According to optB88-vdW//rev-vdW-DF2, SiHBr₃* dissociation to SiHBr₂* + Br* over Si-terminated HfSi(210) (lattice constants b < c < a) (remark: the same calculation in rev-vdW-DF2 missed its lab check; the barrier may be too low, as DFT didn't follow the whole path; it probably has a faster way to split) has a forward barrier Ea,fwd, referenced to the adsorbed reactant of 0.02 eV and a transition-state energy relative to the gas-phase reactant of -2.02 eV.

At the optB88-vdW//rev-vdW-DF2 level, HCOOH* → HCOO* + H* on Ir(111) precovered with 7.8 CO/nm² (1.03 nm² of surface per periodic cell) (remark: the same calculation in rev-vdW-DF2 missed its lab check on clean surfaces' barriers; the layer rearranges into a higher form than its reference, and a lower one may exist) shows a forward barrier Ea,fwd, referenced to the adsorbed reactant of 0.46 eV, a reverse barrier height, Eb,rev, from products at infinite separation on the surface of 0.98 eV and a TS energy shift, covered minus clean surface, gas-referenced of 0.28 eV.

At the rev-vdW-DF2 level, CH₃CH₂OH* → CH₂CH₂OH* + H* on Mo(110) precovered with 1.7 C₆H₆/nm² (1.75 nm² of surface per periodic cell) (remark: this method missed its lab check on clean surfaces' barriers) shows a forward barrier Ea,fwd, referenced to the adsorbed reactant of 0.68 eV and a reverse barrier height, Eb,rev, from products at infinite separation on the surface of 1.20 eV.

At the r2SCAN+rVV10//rev-vdW-DF2 level, the decomposition of adsorbed TiF₄ to adsorbed TiF₃ and adsorbed F on aluminum-terminated Al₃Ti(110) with 17.1 preadsorbed aluminum atoms per square nanometer (1.4 nm² of surface per periodic cell) (remark: the same calculation in rev-vdW-DF2 missed its lab check on clean surfaces' barriers; a structure isn't fully relaxed; DFT didn't follow the whole path) shows a forward barrier Ea,fwd, referenced to the adsorbed reactant of 0.12 eV and a transition-state energy relative to the gas-phase reactant of -0.64 eV.